compound; system; method; remark; result
InGaZnO4:W (R3m) at a doping concentration of 7.7×10²⁰ cm⁻³ (6.25% of Ga replaced); Ga–Zn layer-segregated crystal, periodically repeated neutral dopant, fixed undoped r2SCAN cell, 3m-symmetric site, no spin–orbit coupling; LAK on r2SCAN geometries; not checked against measurements; calculated band gap Eg of the undoped host 1.978 eV
Be-doped Si (Fd-3m, 3.9×10²⁰ cm⁻³, 0.781 at.% substitutional Be); neutral dopants in a periodic supercell, undoped r2SCAN lattice parameters, without SOC; LAK on r2SCAN geometries; not checked against measurements; calculated band gap Eg of the undoped host 1.136 eV
Ti-doped Ge (Fd-3m, 3.4×10²⁰ cm⁻³, 0.781 at.% substitutional Ti); periodically repeated neutral dopants, lattice constants fixed at the undoped r2SCAN values, no SOC, L-point conduction band edge; r2SCAN meta-GGA; "not checked against measurements; the band edge that is followed isn't the host's outermost in this method"; calculated band gap Eg of the undoped host 0.448 eV
Hf-substituted anatase TiO2 (I41/amd) ([Hf] = 9.1×10²⁰ cm⁻³, 3.12% of Ti sites); neutral dopants in a periodic supercell, undoped r2SCAN lattice parameters, without SOC; r2SCAN meta-GGA; not checked against measurements; "calculated band gap Eg of the undoped host 2.548 eV; calculated Eg between filled and empty bands (doped supercell, sampled k-points) 2.575 eV"
MgZnO2 in space group Pmc2₁ with 3.12% Sn substitution on the Mg sublattice, 6.6×10²⁰ cm⁻³; atomically ordered alloy, neutral dopants on a regular lattice, r2SCAN cell of the dopant-free crystal, SOC off; LAK on r2SCAN geometries; not checked against measurements; "calculated band gap Eg of the undoped host 2.854 eV; calculated Eg between filled and empty bands (doped supercell, sampled k-points) 1.480 eV"
In-doped Zn2SnO4 (P4122), 12.5% In_Zn, 3.1×10²¹ cm⁻³; r2SCAN cell dimensions of the dopant-free crystal, periodic neutral dopants on 4-coordinate sites with O ligands, local point group 2, spin-orbit effects excluded; HSE06 on r2SCAN geometries; not checked against measurements; calculated band gap Eg of the undoped host 3.228 eV
ZnO (P63mc) with Tl on 2.78% of the Zn sites (1.2×10²¹ cm⁻³); periodic array of neutral dopants, at the undoped r2SCAN lattice, no spin-orbit coupling; HSE06 on r2SCAN geometries; not checked against measurements; calculated band gap Eg of the undoped host 2.514 eV
InGaZnO4:W (R3m) at a doping concentration of 4.9×10²⁰ cm⁻³ (4% of In replaced); Ga–Zn layer-segregated crystal, periodically repeated neutral dopant, fixed undoped r2SCAN cell, 3m-symmetric site, no spin–orbit coupling; TASK on r2SCAN geometries; not checked against measurements; calculated band gap Eg of the undoped host 2.669 eV